First-principles data

formula; symmetry; system; functional; remark; result; experimental value
CoFe4Te4; Pmm2; -; r2SCAN; -; theoretical electronic band gap 0.39 eV; -
Cd2MgNi4Sn; P4/mmm; -; PBEsol; -; "crystallographic density Dx 8.77 g/cm³; energy above the convex hull of competing phases 56 meV atom⁻¹; density of states at the Fermi level 0.54 per eV per atom"; -
pyrite-type silicon dioxide; -; gap: own, wavelength: 193, thickness: 500; r2SCAN with independent particles and r2SCAN0's gap; -; "variation of the optical absorption onset with polarisation 0.00 eV; optical absorption coefficient α at 193 nm 0.00 per μm; theoretical maximum solar cell efficiency for a film 500 nm thick 0.0 %; ion-clamped dielectric constant within the independent-particle approximation (IPA) 3.28; Abbe number 116.4"; SiO2 (amorphous): electronic permittivity 2.13
C2Si2Zn; R-3m; -; HSE06; -; theoretical electronic band gap 0.00 eV; -
Na5Mn2AlF12; P-1; -; r2SCAN+U; without LO-TO splitting; highest phonon wavenumber at q = 0 (without LO–TO splitting) 643 1/cm; -
La3O3Sb; C2/c; -; r2SCAN; -; E_f -3.10 eV/atom; -
CoFeLi2O4; R-3m; wavelength: 193; HSE06 with independent particles, at long wavelengths; -; "zero-frequency refractive index n(0) from HSE06 bands in the IPA 2.11; long-wavelength birefringence in the independent-particle approximation with HSE06 bands 0.174"; -
CdTe2(100) surface; Pa-3; -; r2SCAN; -; E_vac − E_VBM 4.85 eV; -
Be5F12LiNO2; P1; -; r2SCAN+rVV10; -; theoretical minimum direct energy gap 3.63 eV; -
CuPdPt2O4; P2/m; gap: HSE06, wavelength: 365, period: 100, width: 30, height: 150; Meep, on r2SCAN+U; -; "WGP extinction ratio at 365 nm 15.1 dB; pass-axis transmittance of the wire grid at 365 nm 72 %"; -
Cu2HgS2SiTe2; C2; -; strained cells' stresses (r2SCAN); -; AMSET input longitudinal modulus 98 GPa; -
O5V4; I4/m; -; r2SCAN; -; K0 191 GPa; -